Simulation summary

According to r²SCAN, YMoAs3 in P21/m has a density of 4.523 g/cm³, a mean distance to the nearest neighbour of 2.495 Å, a lattice constant a of 7.380 Å, a lattice constant b of 4.240 Å, a lattice constant c of 10.19 Å and a β of the conventional cell of 109.3 °. According to GGA-PBEsol, Mg₈Ga(001) in I4/mmm, No. 139 (6.6 Å thick layer) has a density of states within about 0.2 eV of the Fermi level of 0.614 states/eV per atom. At the HSE06 level, the neutral point defect Vac_I (site 1 of 2) in Y₇CoI₁₂ in R3̄, No. 148 (40-atom supercell, elemental reference states) (remark: doubtful: it includes the strain energy of another functional's geometry) shows a formation energy of 3.2 eV. According to GGA-PBEsol, AgCu4Al2 in I4/mmm has a formation energy of -0.2 eV per atom. At the GGA-PBEsol level, HfZr₂TiSi₄O₁₆ in P4̄m2, No. 115 (remark: doubtful) shows a mean electron effective mass of 2.93 electron masses. According to LDA, the point defect Co_Si (site 2 of 7) in ordered Ge₃.₅Si₃.₅C in P1, No. 1 (1 of 14 replaced) (remark: doubtful: it includes the strain energy of another functional's geometry) has a substitution energy of 0.6 eV. According to BLYP, the point defect Mg_Ge in Cr3Si-type V₃Ge (1 of 8 replaced) has a density of states within about 0.4 eV of the Fermi level of 1.328 states/eV per atom. At the r²SCAN+D3(BJ) level, ordered Zr₀.₅Ti₀.₅Te₃ in P1̄, No. 2 shows a computed band gap of 0.0 eV. At the LDA level, InGaAl₈As₈Sb₂ in Pm, No. 6 (remark: doubtful: it includes the strain energy of another functional's geometry) shows an energy of mixing from InAl4As4Sb and GaAl4As4Sb in the R3m structure of -1.092 meV/atom. According to HSE12s, CaMgAuAl in C2/m, No. 12 has a density of states within about 0.2 eV of the Fermi level of 0.373 states/eV per atom. At the r²SCAN level, Hf₆CN₂ in P3̄1m, No. 162 shows a volume of 16 Å³ per atom. According to HSE06, the point defect Mg_Cu (site 1 of 2) in Cu₂NiSnO₄ in P2/m, No. 10 (1 of 8 replaced) (remark: doubtful: the moment doesn't fit the electron count, so bands are partly filled on this k-mesh) has a computed widest gap near the Fermi level of 1.550 eV, a computed gap between filled and empty levels of 0.000 eV, a net spin moment of the cell of 8 μB and a largest spin moment on one atom of 1.739 μB. According to LDA, the point defect Te_S (6-fold site) in BaMg₂S₃ in Immm, No. 71 (1 of 27 replaced) (remark: doubtful: it includes the strain energy of another functional's geometry) has a substitution energy of 1.6 eV. According to HSE06, USiS in P4/nmm has a density of states within about 0.4 eV of the Fermi level of 0.287 states/eV per atom, a spin polarisation near the Fermi level of 25.68 % and a largest spin moment on one atom of 1.820 μB. According to HSE06, KPbF2Br in Cmcm has a computed band gap of 5.1 eV. According to r²SCAN, ordered Mn₃Si₁.₅Ge₀.₅ in R3m, No. 160 has a volume of 14 Å³ per atom.